HSE06-D3(BJ) on r²SCAN+rVV10 geometries predicts that an AbC AbC-stacked parallel bilayer of CdI2-structured ZnBr2 on SnSe2 (sites lettered from the bottom, anions in capitals, strained to a common lattice) (remark: not checked against measurements) has an out-of-plane potential difference (top minus bottom, in vacuum) of 80.3 mV.
optB86b-vdW gives a bilayer of GaSe-type GaInS2 (S-In-Ga-S from the bottom) on GaSe in AbbA BaaB stacking (sites lettered from the bottom, anions in capitals, strained to a common lattice) (remark: not checked against measurements) an out-of-plane potential difference (top minus bottom, in vacuum) of 246.6 mV, an interlayer shear mode (SM) frequency for rigid layers of 13.4 1/cm and a rigid-layer breathing mode frequency of 27.3 1/cm.
optB86b-vdW gives PtSSe (Se-Pt-S from the top) on PtSe2 halfway between AbC AcB and AbC BaC stacking (sites lettered from the bottom, anions in capitals, strained to a common lattice) (remark: not checked against measurements) an out-of-plane potential difference (top minus bottom, in vacuum) of 472.6 mV.